Calculated properties

Task: estimate the r2SCAN ΔSCF result for an O atom (of a hydroxyl; neighbours In at 2.11 Å (which has 5 O), In at 2.28 Å (5 O), In at 2.36 Å (5 O); H at 1.009 Å; 1.01 Å from the defect) at an O vacancy holding two H (charge +2; as one H on metal and a hydroxyl; the missing O was bonded to 3 In; nearest metals In at 1.9 Å, In at 2.3 Å, In at 2.7 Å, Zn at 3.3 Å and Zn at 3.4 Å) in amorphous oxide of In and Zn in the atomic ratio 1:1 (remark: a learned potential made the glass; includes a lasting rearrangement of the glass; without the cell's charged background, about 0.2 eV higher per unit of positive charge).
Answer: core-level O 1s binding-energy shift (relative to its element's mean in the defect-free film) 1.58 eV